DFT results

When BH3 adsorbed on Ir(111), with a quarter layer of O in fcc hollows (2×2) (coverage 0.98 per nm², intact) is calculated with rev-vdW-DF2 (remark: at best metastable, as a reacted form is lower in r2SCAN+rVV10), the minimum B-Ir distance between adsorbate B and surface Ir is 2.08 Å.